Within scalar-relativistic CCSD(T), an isolated pair of neutral Sb and Pb atoms (lowest electronic state found, relative to the separate atoms) (remark: not checked against measurements; lacks spin-orbit coupling, which matters here) is found to have an interatomic potential energy U(r) at r = 1.2 Å of 151.2 eV, an interatomic potential energy U(r) at r = 1.3 Å of 97.94 eV, an interatomic potential energy U(r) at r = 1.4 Å of 63.87 eV, an interatomic potential energy U(r) at r = 1.5 Å of 41.72 eV, an interatomic potential energy U(r) at r = 1.6 Å of 27.08 eV and an interatomic potential energy U(r) at r = 1.8 Å of 10.64 eV. Within rev-vdW-DF2//r²SCAN+rVV10, CH$_{2}$F$_{2}$ adsorbed on Cl-terminated Si(100)-(2×1) with one Cl per dimer atom (coverage 0.85 per nm², intact) (remark: not checked against measurements) is found to have an adsorbate binding energy E$_{b}$ (more negative = stronger binding) of -0.14 eV. the Si–Si bond-breaking reaction in H2O solution between the OH⁻ anion and the SiH-Si backbond of the H-saturated Si9 single-dimer cluster representing the Si(100) surface (3 further explicit waters, etchant at 1 mol/L, associative path) was studied in ωB97M-V/SMD//B3LYP-D4 (remark: this method missed its lab check), where its electronic energy of the pre-reaction complex with respect to the separated reactants equals -24.1 kJ/mol, its ΔE‡_el (separated reactants → TS1, Si-O bond formation) equals -21.2 kJ/mol, its first-intermediate (adduct) electronic energy relative to the free reactants equals -40.0 kJ/mol, its relative electronic energy of TS2 (Si–Si scission, separated reactants = 0) equals -24.4 kJ/mol, its E$_{el}$(INT2, bond cleaved, new group on the center) − E$_{el}$(separated reactants) equals -37.9 kJ/mol and its electronic energy of TS3 (H transfer) relative to the separated reactants equals -19.2 kJ/mol. F on O's site in amorphous In-Ga-Zn oxide (In:Ga:Zn = 3:1:2) (at an O site originally bonded to Ga at 1.80 Å, In at 2.07 Å, In at 2.24 Å, Fermi level at the conduction band minimum, against ½F2 and ½O2) was studied in DD-PBE0 (remark: a learned potential made the glass; not checked against measurements; one site in one model; the ion has left its site, so it's more like an interstitial near a neutral vacancy), where its formation energy at charge -1 equals -0.16 eV. Within r²SCAN ΔSCF on r²SCAN+rVV10 geometries, an O atom (in C2F3O2; bonded to C; accepting an H bond from O) of reacted CF3COOH (split into C2F3O2 (on Al) and H (on O)) on clean α-Al$_{2}$O$_{3}$(0001) (coverage 0.73 per nm²) (remark: its lab check passed, but had no case like this; other products may be lower; less sure, as electrons probably drifted into a level that the hole pulls down) is found to have an O 1s binding energy (referenced to the vacuum level of the adsorbate-free surface, calibrated to one measured line) of 537.40 eV, an O 1s relative binding energy (substrate line set to zero) of 2.06 eV and a final-state component of the O 1s CLS (referenced to the substrate line) of 0.63 eV. Within binary-encounter-Bethe (BEB) theory on Hartree-Fock orbitals with an ωB97M-V threshold, gaseous BH2(OH) (name: hydroxyborane) (remark: not checked against measurements) is found to have a peak electron-impact TICS of 4.20 Å² and an electron energy at the ionization cross section maximum of 83 eV. MoO2Cl2 adsorbed on a full inhibitor layer of (dimethylamino)trimethylsilane (bound by SiMe3(NMe2) + H* → SiC3H9* + C2H7N; 2.5 per nm²) on OH-terminated amorphous HfO$_{2}$ (6.7 OH nm⁻²) (1.19 nm² cell, gas at 10 Pa) was studied in transition-state theory on r²SCAN+rVV10 (remark: not checked against measurements; one patch of a glass that a learned potential made; with estimated vibrations), where its log10 of the fractional coverage of physisorbed or chemisorbed intact molecules in equilibrium with the gas at 400 °C, not counting reactions equals -5.1. the reaction CHNH* → CNH* + H* on Si-terminated NbSi2(10-12) was studied in harmonic transition-state theory on RPBE//rev-vdW-DF2, where its log10 k$_{fwd}$ (s⁻¹) at 200 °C equals 2.6, its log10 k$_{fwd}$ (s⁻¹) at 300 °C equals 4.4, its log10 k$_{fwd}$ (s⁻¹) at 400 °C equals 5.8 and its log10 of the reverse reaction rate per site in s⁻¹ at unit coverages and 300 °C equals 3.3.